DFT results

We ran RS-DDH on KNa2SbO4 in #121 and found that its calculated smallest valence-to-conduction band gap at the same k-point is 6.213 eV.